First-principles data

We ran r²SCAN on the Cr-Mg compound CrMg3 [#139] and found that its N(E) within ~0.2 eV of E_F is 0.438 states/eV per atom and its degree of spin polarisation around E_F is -7.62 %. We ran rev-vdW-DF2 on SnSHCl [#160] (remark: doubtful: it relaxed to a cell whose proportions differ from the given one's by over 8%) and found that its N(E) within ~0.2 eV of E_F is 0.451 states/eV per atom and its mean carrier speed at the Fermi energy is 2.844 10⁵ m/s.